Simulation summary

MgZn2In2O6 in R3m, no. 160, biaxially strained by +0.8% in the (0001) plane
functional: PBEsol
lattice constant a: 3.447 Å
lattice constant c: 41.35 Å
density: 5.627 g/cm³
mean distance to the nearest neighbour: 2.004 Å
shortest distance from Zn to its first shell of neighbours: 1.942 Å
longest distance from Zn to its first shell of neighbours: 2.064 Å

vanadium dioxide in Fm-3m, no. 225
functional: r²SCAN
formation energy: -2.30 eV per atom
expt.: V2O4 (P21/c): formation enthalpy -342 kcal/mol (298 K)

ScBi2FeO6 in R3, no. 146, +2.4% axial strain along [0001] at fixed cross-section
functional: PBEsol+U
largest spin moment on one atom: 4.186 μB

Hf3Si2 in P63/mmc
functional: r²SCAN+SOC
density of states within about 0.2 eV of the Fermi level: 0.533 states/eV per atom

InCu7O4 in P2/m, no. 10
functional: SevenNet-l3i5 (machine-learned potential)
remark: without LO-TO splitting
highest zone-center phonon: 616 cm⁻¹

zirconium nitride in P6_3/mmc, no. 194, biaxially strained by +0.75% in the (10-10) plane
functional: revPBE
calculated band gap: 0.00 eV
expt.: unstrained ZrN (phase not stated): band gap 0 eV (metallic, no gap)

Ag4CuAl5 in P-6m2, no. 187, +3.38% shear, axes [11-20] and [0001]
functional: PET-MAD-S 1.6 (machine-learned potential)
energy relative to the unstrained cell: 1.723 meV/atom
shear stress: 1.022 GPa

Ca2OF2 in Cmmm, no. 65
functional: r²SCAN
volume: 14.4 Å³ per atom

Ag2AuSn in P3m1, no. 156
functional: SCAN
volume: 19.2 Å³ per atom

ScGaZnO4 in R3m, no. 160
functional: LDA
lowest optical phonon at the zone centre (negative if imaginary): 101.6 cm⁻¹

Sn2SrTi3O9 in Cmmm, no. 65, under 4 GPa pressure
functional: r²SCAN
lattice constant a: 5.511 Å
lattice constant b: 16.57 Å
lattice constant c: 3.889 Å
density: 5.728 g/cm³
mean distance to the nearest neighbour: 2.055 Å
mean distance from the Sn site to its 12 nearest neighbours: 2.765 Å

SiGeO4 in P-42_1m, no. 113
functional: MACE-MPA-0 (machine-learned potential)
volume: 8.9 Å³ per atom